DFT results

According to DFT (r2SCAN), La4Al3PtGe4 [C2] has an average distance from Al to its 3 nearest neighbors of 2.503 Å and an average distance from Pt to its 3 nearest neighbors of 2.501 Å.
At the DFT (r2SCAN) level, La4AlPt3Ge4 [C2] shows an average distance from Al to its 3 nearest neighbors of 2.478 Å and an average distance from Pt to its 3 nearest neighbors of 2.503 Å.